compound & space group & theory & result \\
\hline
Ni2O5Zn2 & R-3m & r²SCAN+U & largest atomic moment 1.68 μB; magnetisation 0.00 T; lead of parallel spins over the best other order -52 meV per magnetic atom \\
Fe6TeO12 & R-3 & r2SCAN & shear modulus 60 GPa; Young's modulus 158 GPa \\